First-principles data

formula, case, functional, remark, passivation reaction energy (negative if exothermic) exchanging atoms with grey As and Si (Fermi level at mid-gap of Si) [eV]
SiO2/Si(001) interface, "Si dangling bond (backed by three Si, a model of the Pb1 centre) with As in place of the Si near the interface, distance from interface 2 into the Si: 0.7 Å", r2SCAN, one site in one model; not checked against measurements, -1.41